Computed values

Compound, Symmetry, Case, Theory, Remark, Result
SrNiSi2, Cmcm, -, SevenNet-l3i5 (machine-learned potential), -, shear modulus (Hill average) 34.09 GPa; Young's modulus (Hill average) 89.55 GPa; Poisson's ratio (Hill average) 0.313; longitudinal speed of sound in a polycrystal 5.254 km/s; transverse speed of sound in a polycrystal 2.739 km/s; elastic Debye temperature 345.0 K
orthorhombic Cu2SnSe2Te, Imm2, with the lattice vectors of Cu2SnS2Te, HISS, -, computed band gap 1.11 eV
cubic TiMo4Cu, F-43m, -, LDA, -, formation energy 0.41 eV per atom
orthorhombic Y6Ir3CoNi2Zn3, Imm2, -2.25% [001] uniaxial strain, r²SCAN, -, longest distance from Y to its first shell of neighbours 3.544 Å
ZnGa2SnO6, R3, +1% uniaxial strain along [11-20], HSE06, doubtful, hole mass (harmonic mean over directions) 2.245 m_e
ε-Co3N, -, (10-10) plane strained biaxially by +0.8%, r²SCAN, doubtful, "energy relative to the unstrained cell 1.392 meV/atom; mean in-plane stress, positive in tension 2.869 GPa"
monoclinic C38H22, P21/c, -, r2SCAN+D3(BJ), doubtful: the result may have an error that comes from the set-up or the analysis, mean electron effective mass 3.25 electron masses
orthorhombic B3Al4As6Sb, Imm2, -, PET-MAD-S 1.6 (machine-learned potential), -, shear modulus (Hill average) 57.42 GPa; Young's modulus (Hill average) 140.2 GPa; Poisson's ratio (Hill average) 0.221; Vickers hardness (empirical estimate) 8.671 GPa; longitudinal speed of sound in a polycrystal 6.077 km/s; transverse speed of sound in a polycrystal 3.637 km/s